## SiO2(101) (α-cristobalite, 4.9 single silanols/nm²), band of the O-H stretch of hydrogen-bonded OH bonded to Si (one mode per cell) at the reacting site after the step O-SiMe3* + WF6 → O-WF5* + SiMe3F (earlier: SiMe3(NMe2) binds at O-H and loses NMe2 as HNMe2), cell area 1.6 nm²
PBEsol results
remark: not checked against measurements; the product may have lower forms
infrared intensity (per cell, field normal to the surface): 73 km/mol